[DFT-LDA] HgZnS2 (mercury zinc sulfide) (P3m1, #156), biaxially strained by -2% in the (0001) plane: V/N = 21.1 Å³ per atom
[rev-vdW-DF2] Ge4SSe3 (Pm): V/N = 22.9 Å³ per atom